Simulation summary

Formula	Space group	Case	Theory	Result
CsHg2Br5	No. 11	-	r²SCAN+rVV10	density 5.75 g/cm³; energy above competing phases -2 meV/atom; cohesive energy 2.16 eV/atom
Ca4TiN4	No. 2	(1-12) surface plane	DFT (r2SCAN)	surface energy 1.2 J/m2
ordered W0.875Mo0.125	No. 229	dilute Ir solute	DFT (r2SCAN)	heat of solution of Ir 0.74 eV; heat of solution of Ir at saturation 1.40 eV; change of volume by one atom of Ir -1.4 Å³
In2TiO5	Pnma	-	DFT (r2SCAN)	bulk modulus 183 GPa
MnPt7	No. 225	(331) surface plane	r²SCAN+rVV10	surface energy 2.4 J/m2
In2S3	No. 141	-	the study of doping limits (r²SCAN, against HSE06's band edges)	n-type doping limit below the conduction-band bottom -0.45 eV; p-type doping limit above the valence-band top 1.07 eV; higher doping limit 1.07 eV
AgIn3Sb2Te2	No. 115	bromine interstitial defect (Br_i)	the study of a defect (r²SCAN+rVV10, against HSE06's band edges)	defect's formation energy in mid-gap, under the growth that favours it 2.27 eV; interstitial's formation energy in mid-gap, from its element 0.99 eV
Ca7NbSi2N9	No. 2	-	DFT (r2SCAN)	volume 14 Å³/atom